Computed values

PBEsol gives ScRh3 (Pm-3m) a lowest optical phonon at the zone centre (negative if imaginary) of 153.3 cm⁻¹.
r2SCAN+rVV10 gives ZnSc₂O (R3m) (with the lattice vectors of MgSc₂O) a calculated band gap of 0.00 eV.
HSE06 predicts that In₄As₂PSb (I4̄) has a formation energy of -0.30 eV/atom.
SCAN+rVV10 gives TiSn₂Se₆ (C2/m) a density of states within about 0.2 eV of the Fermi level of 0.127 states/eV per atom.
PBEsol gives Ti₂Pd₂GeSi (R3m) (under biaxial strain of +1.2% in the (0001) plane) (remark: doubtful) a mean electronic relative permittivity of 21.38 and a long-wavelength refractive index (mean over directions) of 4.623.
HSE06 predicts that Cs₂MoF₅ (P4/mmm) (under biaxial strain of -0.75% in the (001) plane) (remark: not the ground state) has a strain normal to the (001) plane of 0.155 %.
r2SCAN predicts that Ca₃YLu₂Rh₆ (Cmmm) has a formation energy of -0.69 eV/atom.
r2SCAN gives BaAuZn2Ga (Imm2) a density of states within about 0.2 eV of the Fermi level of 0.462 states/eV per atom, a Drude plasma energy (mean over directions) of 4.488 eV and a resistivity times mean free path, ρλ (mean over directions) of 17.16 10⁻¹⁶ Ω m².
r2SCAN gives LiCuSc₂Te₄ (I4̄2m) an electron effective mass of 1.25 m_e.
MACE-MPA-0 (machine-learned potential) gives Mo₈Pd (I4/mmm) a shear modulus (Hill average) of 68.09 GPa, a Young's modulus (Hill average) of 188.1 GPa, an elastic constant C11 of 339.6 GPa, an elastic constant C12 of 226.8 GPa, an elastic constant C13 of 213.8 GPa and an elastic constant C33 of 391.4 GPa.
AM05 gives Mg₂ZnCdTe₄ (Pm) (under biaxial strain of -2.4% in the (001) plane) a calculated smallest direct gap of 1.611 eV.
PBEsol predicts that ordered Mg₀.₆Hg₀.₄O (C2/m) has a lowest optical phonon at the zone centre (negative if imaginary) of 22.72 cm⁻¹.
PBEsol predicts that NbCrC2 (P4/mmm) has a density of states within about 0.4 eV of the Fermi level of 0.625 states/eV per atom, a spin polarisation near the Fermi level of 37.92 %, a highest zone-centre vibration of the computed cell of 669.6 cm⁻¹, a largest spin moment on one atom of 1.646 μB and an energy of mixing from NbC and CrC in the Fm-3m structure of 125.1 meV/atom.
PBEsol gives hexagonal close-packed magnesium (uniaxial strain ∥ [112̄0]: -1.2%) a density of states within about 0.2 eV of the Fermi level of 0.404 states/eV per atom, a mean Fermi velocity of 9.258 10⁵ m/s, a Drude plasma energy (mean over directions) of 7.713 eV, a resistivity times mean free path, ρλ (mean over directions) of 9.594 10⁻¹⁶ Ω m², an energy relative to the unstrained cell of 0.742 meV/atom and a uniaxial stress, positive in tension of -0.618 GPa.
PET-OMat-S (machine-learned potential) gives MgCd3S4 (P-43m) (-0.8% biaxial strain in the (001) plane) an energy relative to the unstrained cell of 0.541 meV/atom and a mean in-plane stress, positive in tension of -0.424 GPa.
BLYP gives K₃RbAg₂Bi₂ (Pm) a formation energy of -0.46 eV/atom.
HSE06 gives LaPdInGa₂ (F222) a density of states within about 0.4 eV of the Fermi level of 0.375 states/eV per atom.
HSE06 gives Pt₇Ni (Fm3̄m) (under biaxial strain of +2% in the (001) plane) a lowest optical phonon at the zone centre (negative if imaginary) of 68.86 cm⁻¹.
PBEsol predicts that TaRuIrAl (Pmmm) (remark: without LO-TO splitting) has a highest zone-center phonon of 315 cm-1.
PET-OMat-S (machine-learned potential) gives RuRhInSn (F4̄3m) a shear modulus (Hill average) of 50.06 GPa, a Young's modulus (Hill average) of 135.5 GPa, an elastic constant C11 of 204.2 GPa, an elastic constant C12 of 129.4 GPa, an elastic constant C44 of 60.85 GPa and a Poisson's ratio (Hill average) of 0.354.
r2SCAN+rVV10 gives Mg₇S₂Se₃Te₂ (R3m) a volume of 26.9 Å³/atom.
LDA predicts that MgZr₃ (I4/mmm) (under biaxial strain of +1.5% in the (001) plane) (remark: without LO-TO splitting) has a highest zone-center phonon of 268 cm-1.
PBEsol gives BeCd₂ZnTe₄ (R3m) a formation energy of -0.32 eV/atom.
r2SCAN gives NaSrHgBi (F-43m) (remark: without LO-TO splitting) a highest zone-center phonon of 131 cm-1.
HSE06 gives WAl (Pmma) a calculated band gap of 0.00 eV.
HSE06 gives NiIr₅ (P6̄m2) (remark: doubtful: it includes the strain energy of another functional's geometry) a formation energy of 0.15 eV/atom.
r2SCAN gives Si2SnGe (Cc) (+1% uniaxial strain along [001]) a lowest optical phonon at the zone centre (negative if imaginary) of 80.01 cm⁻¹.
SevenNet-l3i5 (machine-learned potential) gives TiCu₃Ga₄ (P4/mmm) a shear modulus (Hill average) of 19.23 GPa, a Young's modulus (Hill average) of 54.54 GPa, an elastic constant C11 of 132.7 GPa, an elastic constant C12 of 103.3 GPa, an elastic constant C13 of 95.35 GPa and an elastic constant C33 of 142.2 GPa.
HSE06 gives Sr₂RuGa (R3m) (remark: without LO-TO splitting) a highest zone-center phonon of 245 cm-1.
rev-vdW-DF2 predicts that SrCaGe2TeS3 (Pm) has a volume of 25.9 Å³/atom.
r2SCAN+SOC gives LaRu3B2 (P6/mmm) a formation energy of -0.45 eV/atom.
LDA predicts that HfZr₂TiO₈ (Cmm2) has a volume of 11.7 Å³/atom.